Calculated properties

K3VO4 (space group P213) / r2SCAN+rVV10 / formation energy per atom -2.39 eV atom⁻¹
orthorhombic ZrCuCsS₃ (space group Cmcm, No. 63) / an optimally tuned hybrid (PBE-based) / tuned short-range Hartree–Fock exchange fraction 21.8 % / ⟨r²⟩ − ⟨r⟩² of the Wannier function used for tuning 0.74 Å²